Cu₂HfMg in Fm3̄m
functional: r²SCAN
permittivity at 633 nm (ε1): -3.4
permittivity at 633 nm (ε2): 7.8

Cu₄IrZn₅ in P4/mmm
functional: r²SCAN
remark: metallic, and in good metals electrons carry most of the heat
bulk over shear modulus: 2.81
longitudinal sound speed: 4.65 km/s
transverse sound speed: 2.28 km/s
mean sound speed: 2.57 km/s
Debye temperature: 328 K
minimum lattice thermal conductivity: 0.94 W/(m K)

At₂Eu₂S in R3̄m
functional: r2SCAN+rVV10
theoretical band gap: 0.00 eV

Al₂PdRu in P4/mmm
functional: r²SCAN
resistivity times mean free path along worst axis: 18.8 ×10⁻¹⁶ Ω m²

IrRu₂W in Amm2, ruthenium-99 Mössbauer spectra
functional: r²SCAN
mean isomer shift against Ru metal: -0.02 mm/s

CaLaMg17 in R3m
functional: r²SCAN
formation energy: -0.06 eV/atom

GeNaNd₃S₇ in P6₃
functional: r²SCAN
field gradient Vzz (Na): 0.41 ×10²¹ V/m²
field gradient's asymmetry (Na): 0.00
quadrupole coupling size (Na): 1.02 MHz
highest NQR line (Na): 0.511 MHz
field gradient Vzz (Ge): -2.51 ×10²¹ V/m²
field gradient's asymmetry (Ge): 0.00

AgIr₂La₅ in I4/mcm
functional: r²SCAN
elastic constant (C11): 64.5 GPa
elastic constant (C12): 51.7 GPa
elastic constant (C13): 33.4 GPa
elastic constant (C33): 50.7 GPa
elastic constant (C44): -0.1 GPa
elastic constant (C66): 17.2 GPa

IrLa₂Ni₃Si₄ in P4̄m2
functional: r²SCAN
electrons per atom (filled shells, Ir 5d): 8.0
band centre from the Fermi level (filled shells, Ir 5d): -3.49 eV
electrons per atom (filled shells, Si 3p): 2.9
band centre from the Fermi level (filled shells, Si 3p): -3.54 eV

Cs2TiI2Br4 in I4/mmm
functional: r2SCAN+rVV10
formation energy: -1.61 eV/atom

GaIrNi in P3m1
functional: r²SCAN
formation energy: -0.29 eV/atom

Pd2PtAu in R3m
functional: r²SCAN
interband ε2 (0.5 eV): 132
interband ε2 (0.75 eV): 64
interband ε2 (1 eV): 39
interband ε2 (1.25 eV): 32
interband ε2 (1.5 eV): 29
interband ε2 (2 eV): 20

Co₂Si₂Tm in I4/mmm
functional: r²SCAN
colour CIELAB (L*): 72
colour CIELAB (a*): 6
colour CIELAB (b*): 5
colour CIELAB (C*): 7

Ba4FeGa2S6F4 in Pnma
functional: r²SCAN
magnetic moment: 0.24 μB/atom

AlGaSr₂ in P2₁/m
functional: r²SCAN
colour CIELAB (L*): 73
colour CIELAB (a*): -1
colour CIELAB (b*): 4
colour CIELAB (C*): 4

Br₆InKRb₂ in P2₁/c
functional: r2SCAN+rVV10
quadrupole coupling size (K): 0.688 MHz
highest NQR line (K): 0.356 MHz
field gradient Vzz (In): 1.33 ×10²¹ V/m²
field gradient's asymmetry (In): 0.41
quadrupole coupling size (In): 24.8 MHz
highest NQR line (In): 4.08 MHz